fcc Ni(110)/orthorhombic LaYO<sub>3</sub>(100)
functional: r²SCAN+rVV10 with HSE06 band edges
remark: this method failed a lab check: a barrier's change between two metals on one substrate
Schottky barrier to the conduction band: 2.74 eV
Schottky barrier to the valence band: 3.62 eV

F-43m ZnSe(110) on P63/mmc WS2(0001)
functional: r²SCAN+rVV10
work of separation W<sub>sep</sub>: 0.23 J m⁻²
smallest cross-interface atomic separation: 3.42 Å
interface dipole: 0.01 eV

orthorhombic AlGaN<sub>2</sub>(100) [wurtzite (11-20)]/tetragonal Ga<sub>2</sub>AsP(100) [zincblende (110)]
functional: r²SCAN+rVV10 with HSE06 band edges
E<sub>v</sub>(AlGaN<sub>2</sub>) - E<sub>v</sub>(Ga<sub>2</sub>AsP): -1.95 eV
E<sub>c</sub>(AlGaN<sub>2</sub>) - E<sub>c</sub>(Ga<sub>2</sub>AsP): 0.68 eV

tetragonal Hf<sub>2</sub>Si(001)/cubic RbHgF<sub>3</sub>(100)
functional: r²SCAN+rVV10 with HSE06 band edges
remark: this method failed a lab check: a barrier's change between two metals on one substrate
Schottky barrier to the conduction band: -0.50 eV
Schottky barrier to the valence band: 2.72 eV